First-principles data

With BEEF-vdW, we obtain for Nb substituting for Si in orthorhombic ZnSiN2 (Pna21) (1 in 8) (remark: doubtful: it includes the strain energy of another functional's geometry) a substitution energy of 2.66 eV. Calculations on phosphorus substituting for oxygen in orthorhombic LiH$_{2}$OCl (#51) (1-in-8 replacement) with HSE06 (remark: doubtful: it includes the strain energy of another functional's geometry) yield a substitution energy of 5.64 eV. Calculations on gallium substituting for boron (7-fold site) in rhombohedral NiB$_{4}$ (#166) (1-in-52 replacement) with AM05 (remark: doubtful: it includes the strain energy of another functional's geometry) yield a substitution energy of 1.29 eV. Calculations on cadmium substituting for gallium in rhombohedral Cr$_{3}$GaN (#166) (1-in-7 replacement) with SevenNet-l3i5 (machine-learned potential) yield a substitution energy of 0.55 eV. With r2SCAN, we obtain for Si substituting for As in In4NP2As (Pm) (1 in 4) a substitution energy of 1.78 eV. With r²SCAN+D3(BJ), we obtain for arsenic substituting for selenium (next to 3 Zr) in trigonal ZrSn$_{3}$S$_{6}$Se$_{2}$ (#156) (1-in-6 replacement) a substitution energy of 2.49 eV. Calculations on silicon substituting for arsenic in orthorhombic Ga$_{4}$N$_{2}$PAs (#38) (1-in-6 replacement) with LDA (remark: doubtful: it includes the strain energy of another functional's geometry) yield a substitution energy of 1.12 eV. Calculations on phosphorus substituting for sulfur (site 2 of 2) in tetragonal Zn$_{3}$S$_{2}$Se (#115) (1-in-16 replacement) with r2SCAN yield a substitution energy of 2.62 eV. With PET-MAD-S 1.6 (machine-learned potential), we obtain for Ga substituting for In (8-fold site) in Ca3Zn8In3 (C2/m) (1 in 6) a substitution energy of 0.04 eV. Calculations on hafnium substituting for iron in rhombohedral Ru$_{2}$FeAl (#166) (1-in-8 replacement) with vdW-DF2 (remark: doubtful: it includes the strain energy of another functional's geometry) yield a substitution energy of -1.84 eV. With HSE06, we obtain for gallium substituting for beryllium in rhombohedral K$_{2}$SrBe$_{2}$F$_{8}$ (#166) (1-in-8 replacement) a substitution energy of 5.22 eV. With optB88-vdW, we obtain for zinc substituting for copper in cubic Rh$_{2}$CuSi (#225) (1-in-8 replacement) (remark: doubtful: it includes the strain energy of another functional's geometry) a substitution energy of -0.70 eV. With r²SCAN+SOC, we obtain for mercury substituting for zinc in cubic Nb$_{3}$Zn (#223) (1-in-8 replacement) a substitution energy of 0.10 eV. Calculations on arsenic substituting for selenium (site 2 of 4) in triclinic CdZn$_{5}$S$_{2}$Se$_{4}$ (#1) (1-in-8 replacement) with WC (remark: doubtful: it includes the strain energy of another functional's geometry) yield a substitution energy of 1.90 eV. Calculations on germanium substituting for antimony (site 1 of 4) in monoclinic In$_{3}$AlAs$_{2}$Sb$_{2}$ (#8) (1-in-8 replacement) with HSE06 (remark: doubtful: it includes the strain energy of another functional's geometry) yield a substitution energy of 1.13 eV. With HSE06, we obtain for arsenic substituting for cobalt in cubic V$_{3}$Co (#223) (1-in-8 replacement) a substitution energy of -1.30 eV.